Compound	Symmetry	Functional	Result
monoclinic TeO3	C2/m, No. 12	PBE+D3(BJ)	mean distance from Te to its 6 nearest neighbours 1.971 Å
Sn2Ge3Se2Te3	Cm	PBEsol	mean distance from Te to its 6 nearest neighbours 3.033 Å
monoclinic InGaTeSe	P2/m, No. 10	PBE	mean distance from Te to its 6 nearest neighbours 2.986 Å; mean distance from Se to its 6 nearest neighbours 2.986 Å
Sn4Se2TeS	C2/m	PBEsol	mean distance from Te to its 6 nearest neighbours 3.088 Å; mean distance from S to its 6 nearest neighbours 2.920 Å